* NbSn2PtSe8 (P2/m): HSE06+D3(BJ) density of states within about 0.4 eV of the Fermi level 0.182 states/eV per atom
* orthorhombic In4Al2B2Sb7As (#44): DFT (LDA) (remark: doubtful: it includes the strain energy of another functional's geometry) energy of mixing from In2AlBAs4 and In2AlBSb4 in the Amm2 structure 42.44 meV/atom
* tetragonal Heusler MnRh2Sb, (100) facet, 4.1 Å thick: r²SCAN+rVV10 net magnetic moment 1.24 μB/atom
* orthorhombic Cu4Bi4Hf2O8Se3S (#38): DFT (r2SCAN) volume 15.1 Å³/atom